LAK predicts that SrMg2Sn2 [I4/mmm] (+2.4% strain applied along the [110] axis) has a density of states N(E) averaged over approximately EF ± 0.2 eV of 0.283 states/eV per atom, a total energy per atom referenced to zero strain of 2.004 meV atom⁻¹ and a uniaxial tensile stress (negative in compression) of 0.950 GPa.